DFT results

crystal & space group & system & theory & remark & result \\
\hline
Ca₂Rh₃Ni₂B₄ & Fmmm & - & SevenNet-0 (machine-learned potential) & - & volume 13 Å³ per atom \\
CaPtGe & Imm2 & at 4.5 GPa & DFT-r2SCAN & - & longest distance from Pt to its first shell of neighbours 2.531 Å; change in volume -4.262 % \\
Sc₂HfGa & P4/mmm & - & SG4 & - & lowest optical phonon at the zone centre (negative if imaginary) 111.8 cm⁻¹ \\
LiRuF₆ & P312 & -1.2% biaxial strain in the (0001) plane & SevenNet-l3i5+D3(BJ) (machine-learned potential) & without LO-TO splitting & highest zone-center phonon frequency 623 cm⁻¹ \\
Co3PdMn4 & Im-3m & - & DFT-r2SCAN & - & net magnetic moment 2.2 μB per atom \\
TiSiC₂ & P3m1 & - & DFT-PBEsol & - & elastic Debye temperature 684.1 K \\
SrGa4O7 & C2/c & - & MACE-MPA-0+D3(BJ) (machine-learned potential) & without LO-TO splitting & highest zone-center phonon frequency 767 cm⁻¹ \\
Sc2S2Te & Immm & +4.5% biaxial strain in the (100) plane, other dimensions held & DFT (LDA) & - & theoretical band gap 0.5 eV \\
Fe₇Ni & R3̄m & - & DFT-PBEsol & - & transverse speed of sound in a polycrystal 3.272 km/s; elastic Debye temperature 488.3 K \\
Cd₃HgS₃Se & P3m1 & - & PET-OMAD-S+D3(BJ) (machine-learned potential) & - & shear modulus (Hill average) 13.79 GPa; Young's modulus (Hill average) 38.55 GPa; elastic constant C11 82.23 GPa; elastic constant C12 57.29 GPa; elastic constant C13 47.40 GPa; elastic constant C33 95.16 GPa \\
MgAl₂Se₄ spinel & - & - & DFT-HSE06 & - & theoretical smallest direct gap 2.670 eV \\
Be₃Cd₂Zn₂Te₇ & R3m & - & PET-OMAD-S (machine-learned potential) & - & elastic constant C44 20.01 GPa; Poisson's ratio (Hill average) 0.299; longitudinal speed of sound in a polycrystal 3.779 km/s; transverse speed of sound in a polycrystal 2.025 km/s; elastic Debye temperature 224.2 K \\